| formula | space group | case | measured | method | remark | result |
|---|---|---|---|---|---|---|
| IrTi₂Si₃ | P4/mmm | - | - | TM | - | electronic DOS in a window of about ±0.2 eV centered on the Fermi energy 0.504 states/eV per atom |
| CrB-type NbB | - | -1.6% (001) biaxial strain | - | DFT-LDA | - | electronic DOS in a window of about ±0.2 eV centered on the Fermi energy 0.231 states/eV per atom; average electron speed at the Fermi level 5.970 10⁵ m/s |
| AgIr₂In₃ | P4/mmm | - | - | GGA-PBEsol | - | electronic DOS in a window of about ±0.2 eV centered on the Fermi energy 0.362 states/eV per atom |
| In₂AgNb | P4/mmm | - | - | r2SCAN meta-GGA | - | electronic DOS in a window of about ±0.2 eV centered on the Fermi energy 0.274 states/eV per atom; average electron speed at the Fermi level 5.893 10⁵ m/s; polarization-averaged intraband plasma energy 4.110 eV; ω_p (basal plane) 4.022 eV; Drude plasma energy ħω_p along the c axis 4.280 eV; direction-averaged resistivity scaling figure of merit (ρ_0λ) 22.18 10⁻¹⁶ Ω m² |
| Mg3ScAg4 | P4/mmm | - | - | r2SCAN meta-GGA | - | electronic DOS in a window of about ±0.2 eV centered on the Fermi energy 0.438 states/eV per atom |
| AlAg₃La₂ | Cm | - | - | DFT-LDA | - | electronic DOS in a window of about ±0.2 eV centered on the Fermi energy 0.786 states/eV per atom |
| marcasite-type CuSe₂ | - | - | CuSe2 (phase not stated): plasma energy = 5.4 eV (approximate, free-carrier part with interband transitions removed, reflectivity Drude-oscillator fit) | r2SCAN meta-GGA | - | electronic DOS in a window of about ±0.2 eV centered on the Fermi energy 0.466 states/eV per atom; polarization-averaged intraband plasma energy 4.712 eV; direction-averaged resistivity scaling figure of merit (ρ_0λ) 13.52 10⁻¹⁶ Ω m² |
| SnInSb | P6₃mc | -1.2% uniaxial strain parallel to [0001] | - | r2SCAN meta-GGA | doubtful | electronic DOS in a window of about ±0.2 eV centered on the Fermi energy 0.366 states/eV per atom |